r2SCAN shifted to the HSE06 gap run on LiCe3S6 in Cmc21 finished: refractive index at long wavelengths = 3.40, electronic permittivity = 11.6, refractive index at 589 nm = 3.13, birefringence at long wavelengths = 1.383, birefringence at 589 nm = 0.259, onset of direct absorption at 1 per μm = 0.53 eV